orthorhombic Y₃Sc₄Ir₄ in Immm by r²SCAN → formation energy per atom -0.82 eV atom⁻¹
tetragonal MgNi₂O₄ in I4₁/a by r2SCAN+U → formation energy per atom -1.57 eV atom⁻¹
YMg4Au in P-62m by r²SCAN → formation energy per atom -0.36 eV atom⁻¹
triclinic Fr₂Ga₂SeS₃ in P1 by r2SCAN+rVV10 → formation energy per atom -1.20 eV atom⁻¹
C10H10F2N6O6 in P21/c by r2SCAN+rVV10 → formation energy per atom -0.60 eV atom⁻¹
tetragonal Pd₁₂PtAg₃ in P4/mmm by r²SCAN → formation energy per atom -0.02 eV atom⁻¹
L21 Co₂CrAl by r²SCAN → formation energy per atom -0.20 eV atom⁻¹
Ba2Au3Sn4As in P-4m2 by r²SCAN → formation energy per atom -0.61 eV atom⁻¹
monoclinic Ba₂N₂At in C2/c by r2SCAN+rVV10 → formation energy per atom -1.16 eV atom⁻¹
Mn6O5F7 in P1 by r2SCAN+U → formation energy per atom -2.44 eV atom⁻¹
orthorhombic Ba₂TaN₃ in Cmce by r²SCAN → formation energy per atom -1.32 eV atom⁻¹
cubic V₃W in Fm3̄m by r²SCAN → formation energy per atom -0.05 eV atom⁻¹
rhombohedral KTl₂Np₃O₁₂ in R3̄m by r²SCAN → formation energy per atom -2.35 eV atom⁻¹
monoclinic PbAuAsO₄ in P2/c by r²SCAN → formation energy per atom -1.13 eV atom⁻¹
MnZnSn4 in I4/mcm by r²SCAN → formation energy per atom 0.10 eV atom⁻¹
monoclinic NaTl₃Tc₂O₈ in C2/m by r²SCAN → formation energy per atom -1.39 eV atom⁻¹